DFT results

DD-r2SCAN predicts that B on Ga's site next to Mg on Ga's site in wurtzite GaN (P63mc) (in its lowest form at each charge) (remark: not checked against measurements) has a lowest eigenvalue of the elastic dipole tensor in charge state 0 (positive for lattice expansion) of -11.0 eV, a middle principal value of the elastic dipole tensor Pij at q = 0 (positive = expands the crystal) of -5.1 eV and a largest principal value of the elastic dipole tensor in charge state 0 (positive for lattice expansion) of 2.8 eV.
r2SCAN+rVV10 with PBEsol's Born charges and ε∞ gives perovskite SrZrO3 with 1 Ga substituting for Zr and 1 H interstitial per 8 formula units (lowest arrangement found, stress-free, space group P1, pseudocubic axes a ≤ b ≤ c, single domain at 0 K and fixed strain) (remark: this method missed its lab check; the cell is polar, so this may be a frozen ferroelectric's response) a smallest principal static dielectric constant εs,min of 27.6, a second-largest eigenvalue of the total (electronic + ionic) dielectric tensor of 30.0 and a largest principal static dielectric constant of 38.7.